[PET-MAD (a learned potential, free layers: 1, layers: 3)] atomic oxygen on a +3% strained Ti(0001) surface: energy of adsorption of oxygen at 1/4 ML surface coverage = -7.30 eV, incremental adsorption energy of O from 1/4 to 1/2 ML coverage = -7.20 eV, O adsorption energy (θ = 1/2 → 1 ML) = -6.39 eV, perpendicular stretch frequency ν⊥ of O adatoms at 1/4 ML = 487 cm^-1
[PET-MAD (a learned potential)] atomic oxygen on a +4.8% strained Ni(111) surface: energy of adsorption of oxygen at 1/4 ML surface coverage = -3.79 eV, incremental adsorption energy of O from 1/4 to 1/2 ML coverage = -3.07 eV, O adsorption energy (θ = 1/2 → 1 ML) = -1.55 eV, perpendicular stretch frequency ν⊥ of O adatoms at 1/4 ML = 486 cm^-1
[PET-MAD (a learned potential)] O adsorbed on monolayer Al on Pt(111) under -3.5% strain: energy of adsorption of oxygen at 1/4 ML surface coverage = -5.38 eV, incremental adsorption energy of O from 1/4 to 1/2 ML coverage = -5.96 eV, O adsorption energy (θ = 1/2 → 1 ML) = -6.29 eV, perpendicular stretch frequency ν⊥ of O adatoms at 1/4 ML = 484 cm^-1
[the mean of r2SCAN and BEEF-vdW] atomic oxygen on a +2% strained Ru(0001) surface: energy of adsorption of oxygen at 1/4 ML surface coverage = -3.00 eV, incremental adsorption energy of O from 1/4 to 1/2 ML coverage = -2.31 eV, O adsorption energy (θ = 1/2 → 1 ML) = -1.82 eV, Δφ(θ = 1/4 ML) = 0.25 eV, perpendicular stretch frequency ν⊥ of O adatoms at 1/4 ML = 459 cm^-1, energy change on swapping the surface and subsurface layers under oxygen = 0.00 eV/atom
[r2SCAN (our DFT code)] O/Sc(0001) adsorption system: energy of adsorption of oxygen at 1/4 ML surface coverage = -6.83 eV, incremental adsorption energy of O from 1/4 to 1/2 ML coverage = -6.79 eV, O adsorption energy (θ = 1/2 → 1 ML) = -6.76 eV, Δφ(θ = 1/4 ML) = 0.02 eV, perpendicular stretch frequency ν⊥ of O adatoms at 1/4 ML = 271 cm^-1
[BEEF-vdW (VASP)] atomic oxygen on the Fe monolayer supported on W(110): energy of adsorption of oxygen at 1/4 ML surface coverage = -3.32 eV, perpendicular stretch frequency ν⊥ of O adatoms at 1/4 ML = 421 cm^-1
[r2SCAN (VASP)] atomic oxygen on the Al monolayer supported on Ag(111): energy of adsorption of oxygen at 1/4 ML surface coverage = -4.33 eV, incremental adsorption energy of O from 1/4 to 1/2 ML coverage = -5.14 eV, O adsorption energy (θ = 1/2 → 1 ML) = -5.98 eV, perpendicular stretch frequency ν⊥ of O adatoms at 1/4 ML = 415 cm^-1
[PET-MAD (a learned potential)] O adsorbed on monolayer Al on Pd(111) under +1.5% strain: energy of adsorption of oxygen at 1/4 ML surface coverage = -5.26 eV, incremental adsorption energy of O from 1/4 to 1/2 ML coverage = -5.90 eV, O adsorption energy (θ = 1/2 → 1 ML) = -6.52 eV, perpendicular stretch frequency ν⊥ of O adatoms at 1/4 ML = 440 cm^-1
[PET-MAD (a learned potential)] O adsorbed on monolayer Re on W(110) under -0.7% strain: energy of adsorption of oxygen at 1/4 ML surface coverage = -4.05 eV, incremental adsorption energy of O from 1/4 to 1/2 ML coverage = -4.08 eV, O adsorption energy (θ = 1/2 → 1 ML) = -3.54 eV, perpendicular stretch frequency ν⊥ of O adatoms at 1/4 ML = 492 cm^-1
[BEEF-vdW (VASP)] atomic oxygen on a +2% strained Au(111) surface: energy of adsorption of oxygen at 1/4 ML surface coverage = -0.0905 eV, Δφ(θ = 1/4 ML) = 0.57 eV
[r2SCAN (VASP, free layers: 2, layers: 4)] atomic oxygen on the Re monolayer supported on Pt/Au(111): energy of adsorption of oxygen at 1/4 ML surface coverage = -4.14 eV, incremental adsorption energy of O from 1/4 to 1/2 ML coverage = -3.94 eV, O adsorption energy (θ = 1/2 → 1 ML) = -3.36 eV, perpendicular stretch frequency ν⊥ of O adatoms at 1/4 ML = 472 cm^-1
[r2SCAN (our DFT code, free layers: 2, k points: 12, layers: 4)] atomic oxygen on a -1% strained V(110) surface: energy of adsorption of oxygen at 1/4 ML surface coverage = -5.40 eV, incremental adsorption energy of O from 1/4 to 1/2 ML coverage = -4.78 eV, O adsorption energy (θ = 1/2 → 1 ML) = -3.74 eV, Δφ(θ = 1/4 ML) = -0.30 eV, perpendicular stretch frequency ν⊥ of O adatoms at 1/4 ML = 509 cm^-1